Formula & Space group & System & Method & Remark & Highest zone-center phonon [cm-1] \\
\hline
Hf2InYO7 & Imma, no. 74 & - & SevenNet-l3i5 (machine-learned potential) & without LO-TO splitting & 784 \\
Ta4Ru3 & P6/mmm & - & MACE-MPA-0 (machine-learned potential) & without LO-TO splitting & 290 \\
NbGaO4 & Pnc2, no. 30 & - & PBEsol & without LO-TO splitting & 836 \\
ordered Sn0.5Ge0.5S0.25Se0.75 & I4/mmm, no. 139 & - & MACE-MPA-0 (machine-learned potential) & without LO-TO splitting & 148 \\
Ir4Pt5 & I4/mmm & - & PET-OMat-S (machine-learned potential) & without LO-TO splitting & 165 \\
CuPt3CaB & P6/mmm, no. 191 & - & SevenNet-0 (machine-learned potential) & without LO-TO splitting & 488 \\
ordered Cd0.5Hg0.5S0.5Se0.5 & P3m1, no. 156 & under biaxial strain of -0.8% in the (0001) plane & PBEsol+D3(BJ) & without LO-TO splitting & 276 \\
Pb2MgSbBi & Cmc21, no. 36 & - & r2SCAN & without LO-TO splitting & 209 \\
Ga6O & R-3m, no. 166 & - & PBEsol & without LO-TO splitting & 573 \\
PbGeSO6 & P312 & - & PBEsol & without LO-TO splitting & 762 \\
Fe5Mo & P-62m, no. 189 & - & MACE-MPA-0 (machine-learned potential) & without LO-TO splitting & 170 \\
PdNiSi2 & P4mm, no. 99 & - & MACE-MPA-0 (machine-learned potential) & without LO-TO splitting & 340 \\
Al2ZnCo & Cmcm, no. 63 & - & PBEsol & without LO-TO splitting & 384 \\
Mg2Pb3GeSn2Te8 & C2/m, no. 12 & - & PET-MAD-S 1.6 (machine-learned potential) & without LO-TO splitting & 166 \\
NaKRbAs & P63mc, no. 186 & - & r2SCAN & without LO-TO splitting & 159 \\
Sc3Ca5 & Cmmm, no. 65 & - & PBEsol & without LO-TO splitting & 204 \\
C14H4I6N4 & P-1, no. 2 & - & rVV10 & without LO-TO splitting & 3103 \\
NiCoAl3 & P3m1, no. 156 & - & HSE06 & without LO-TO splitting & 379 \\
BiZnBaH & P3m1, no. 156 & - & optPBE-vdW & without LO-TO splitting & 1132 \\
CaCd2S3 & C2/m & - & HSE12 & without LO-TO splitting & 284 \\
Bi2Zn3S2Cl8 & C2/m, no. 12 & - & SevenNet-l3i5+D3(BJ) (machine-learned potential) & without LO-TO splitting & 371 \\
Ga2Fe3Mn3 & Pmmm, no. 47 & - & MACE-MPA-0 (machine-learned potential) & without LO-TO splitting & 234 \\
V3W2Al & P4/mmm & - & HSE06 & without LO-TO splitting & 354 \\
ordered Ga0.5Al0.5As0.5Sb0.5 & P3m1, no. 156 & - & PET-OMAD-S (machine-learned potential) & without LO-TO splitting & 343 \\
IrAg & Pm-3m & - & PET-OMat-S (machine-learned potential) & without LO-TO splitting & 187 \\
Y3Ru2Au & P4/mmm & - & PBEsol & without LO-TO splitting & 214 \\
InNiCo2 & P4/mmm, no. 123 & - & PBEsol & without LO-TO splitting & 261 \\
HgZn2S2Te & I-4m2, no. 119 & - & PET-OMat-S (machine-learned potential) & without LO-TO splitting & 269 \\
Ti3Hf3GeSi2 & P-62m, no. 189 & - & PET-OMat-S (machine-learned potential) & without LO-TO splitting & 346 \\
CoBaNaH6 & F-43m, no. 216 & - & PET-OMat-S (machine-learned potential) & without LO-TO splitting & 1788 \\
Au2CuSn3 & R-3c, no. 167 & - & PBEsol & without LO-TO splitting & 208 \\
SnTiN2H2 & P4mm, no. 99 & - & MACE-MPA-0 (machine-learned potential) & without LO-TO splitting & 1017 \\